Formula; Space group; Theory; Result
half-Heusler TiCoSb; F-43m; BLYP; "spin moment of Ti 0.00 μB; spin moment of Co 0.00 μB"
η-Ti4Ni2O; -; B3LYP; "spin moment of Ti 0.56 μB; spin moment of Ni 0.51 μB"
Ti5Ge3; P63/mcm, no. 193; rVV10; spin moment of Ti 0.00 μB
TiNiSb; F-43m, no. 216; r2SCAN; spin moment of Ti 0.46 μB